First-principles data

Crystal  Symmetry  Functional  Calculated band gap [eV]
rock salt MgS  Fm-3m, no. 225  r²SCANh  4.06
Au16 Sc1 Y15  Fm-3m, no. 225  DFT-r2SCAN  0.00